Simulation summary

CuGe2Sb3 (space group Imm2, #44) (nonmagnetic calculation) was studied in r2SCAN+rVV10, where its ΔHf equals 0.10 eV/atom.